According to DFT (r2SCAN), Zn2GeTe4 (I-42m) (remark: without LO-TO splitting) has a highest-frequency Γ mode without LO–TO splitting of 224 cm-1.

At the LAK level, L12 TiPd3 shows a calculated band gap Eg of 0.00 eV.

According to DFT-PBEsol, ScCo2Sn (Fm-3m) (at 15 GPa) has a lowest optical phonon frequency at Γ (imaginary shown as negative) of 219.6 cm-1.

According to DFT-PBEsol, Nb4Rh4SbAs3 (P-43m) has a Voigt–Reuss–Hill shear modulus of 24.41 GPa, a modulus of elasticity (Hill average) of 70.06 GPa, an elastic stiffness coefficient c11 of 203.7 GPa, an elastic stiffness coefficient c12 of 168.0 GPa, an elastic stiffness coefficient c44 of 30.12 GPa and a Voigt-Reuss-Hill Poisson ratio ν_VRH of 0.435.

According to DD-r2SCANH+SOC, MgCdHg2S4 (Pm) has a calculated band gap Eg of 2.08 eV.

At the MGGAC level, Pt4I5Br3 (P1) shows an effective mass of electrons of 1.01 m_e.

At the N12-SX level, Pt5AlP (P4/mmm) shows an average DOS within approximately ±0.2 eV of the Fermi level of 0.102 states/eV per atom.

According to HSE06+D3, YTeBr (Pmmn) (+1% biaxial strain in the (001) plane) has a calculated band gap Eg of 2.13 eV.